Simulation summary

amorphous HfO2 layer between (001)-oriented TiN electrodes with an additional 5.2 oxygen atoms per square nanometre, Hf atom (bonded to 6 O at 2.05 to 2.19 Å; 3.0 Å from the defect's centre; 2.9 Å into the amorphous HfO2 from the electrode's outer plane) at an N vacancy (in the electrode's outer plane) in a stack; LAK ΔSCF on r2SCAN geometries (remark: atoms' shifts narrowly missed their lab check; one small model of the interface; the stack has a lower, rebuilt form; atoms move off their sites; the oxide's binding energies are probably too high); offset of the solid's Fermi-referenced Hf 4f binding energy from the vacuum-referenced Hf 4f ionization energy of gaseous HfF4: -8.39 eV